Simulation summary

crystal & space group & expt. & functional & remark & energy of formation [eV per atom] \\
\hline
RuPtGeSi & P21 & - & r²SCAN & - & -0.37 \\
monoclinic CdZn3Se2Te2 & Pm & - & BLYP+D3 & doubtful: it includes the strain energy of another functional's geometry & -0.56 \\
cubic IrSi & Pm-3m & IrSi (Pnma): formation enthalpy -133.89 kJ/mol & r²SCAN & doubtful: it includes the strain energy of another functional's geometry & -0.21 \\
rhombohedral Sn2Si3Ge5 & R3m & - & r²SCAN & doubtful: it includes the strain energy of another functional's geometry & 0.09 \\